First-principles data

trigonal Al2Cu (P-3m1), +2% (0001) biaxial strain, out-of-plane dimension fixed / PET-OMat-S (machine-learned potential) / lowest optical phonon at the zone centre (negative if imaginary) 134.4 cm⁻¹
Hf2Nb2Mo2C5 (Cm), +1.6% biaxial strain in the (001) plane / rSCAN / density of states within about 0.4 eV of the Fermi level 0.342 states/eV per atom
monoclinic CoNi3Si4 (Pm), at p = 8 GPa / rVV10 / density of states within about 0.2 eV of the Fermi level 0.282 states/eV per atom
monoclinic HfTi2TaO8 (Pm), at the lattice parameters of HfTi2VO8 / HSE06 / calculated band gap 0.00 eV
trigonal SnSeTe (P3m1), uniaxial [1-100] strain of -0.75% / LDA / calculated band gap 0.00 eV
InTe, nanosheet / GGA-PBEsol / lowest optical phonon at the zone centre (negative if imaginary) 31.41 cm⁻¹
monoclinic Ga3Al3N4As2 (Cm) / PET-OMat-S (machine-learned potential) / volume 14.6 Å³ per atom
rhombohedral Mg2GeSiO6 (R3), (0001) in-plane biaxial strain of -2% / rigid-ion Morse (force field) / energy relative to the unstrained cell 12.29 meV/atom / mean in-plane stress, positive in tension -10.60 GPa
rhombohedral ScInAl2O6 (R3) / SevenNet-l3i5+D3(BJ) (machine-learned potential) / volume 10.1 Å³ per atom
tetragonal Sr2ZrHfO6 (P4/mbm) / GGA-PBEsol / mean electron mass 0.67 electron masses
cubic CoCu2 (Fm-3m) / WC / density of states within about 0.2 eV of the Fermi level 1.732 states/eV per atom / spin polarisation near the Fermi level -78.12 % / elastic constant C11 152.4 GPa / elastic constant C12 141.3 GPa / elastic constant C44 -3.16 GPa / largest spin moment on one atom 1.411 μB
Co3Cu (Pmmm) / PW91 / net moment 1.23 μB per atom
orthorhombic MnSiN2 (Pna2_1), (001) in-plane biaxial strain of +3.6% / GGA-PBEsol (remark: doubtful) / energy relative to the unstrained cell 24.24 meV/atom
orthorhombic Mg3Sb2As2P2 (Cmm2), uniaxial [010] strain of +0.5% / r²SCAN / density of states within about 0.2 eV of the Fermi level 0.226 states/eV per atom / energy relative to the unstrained cell 0.043 meV/atom / uniaxial stress, positive in tension 0.171 GPa
tetragonal PbSiGe2 (P-4m2) / GGA-PBEsol / density of states within about 0.4 eV of the Fermi level 0.147 states/eV per atom
1T-HfS2 (P-3m1), +1% uniaxial strain along [1-100] / PBE+D3(BJ) / lowest optical phonon at the zone centre (negative if imaginary) 148.4 cm⁻¹ / mean electronic relative permittivity 8.926 / long-wavelength refractive index (mean over directions) 2.988 [measured: unstrained HfS2 (CdI2 type, P-3m1): electronic permittivity 5.3 (in the basal plane, 298 K, infrared reflectance); unstrained HfS2 (P-3m1): refractive index 2.49]
triclinic Zr7N4O8 (P-1) / PBE0@PBE / calculated band gap 4.82 eV
cubic Ni2Si (Fm-3m) / SevenNet-l3i5 (machine-learned potential) / bulk modulus 151 GPa [measured: Ni2Si (orthorhombic Pbnm, Pnma): bulk modulus 147 GPa (x-ray diffraction)]
cubic WMoO6 (Fm-3m), (001) in-plane biaxial strain of +1% / GGA-PBEsol / density 5.613 g/cm³ / mean distance to the nearest neighbour 1.881 Å / shortest distance from O to its first shell of neighbours 1.852 Å / longest distance from O to its first shell of neighbours 1.936 Å / strain normal to the (001) plane -0.132 %
CuGaF2Cl2 (P4mm), on the lattice of CuInF2Cl2 / LDA (remark: doubtful: it relaxed to a cell whose proportions differ from the given one's by over 8%) / density of states within about 0.2 eV of the Fermi level 0.281 states/eV per atom
tetragonal Ba2ZrTiO6 (P4mm), initial space group Cm / GGA-PBEsol / static permittivity 53.6
LaNi2B2C (I4/mmm) / RPBE (remark: doubtful: it includes the strain energy of another functional's geometry) / energy of formation -0.43 eV per atom
cubic InP (F-43m) / r²SCAN / calculated band gap 1.04 eV [measured: band gap 1.3 eV (p-type)]
trigonal Sn2CGe (P3m1) / PET-OMat-S (machine-learned potential) / bulk modulus 62 GPa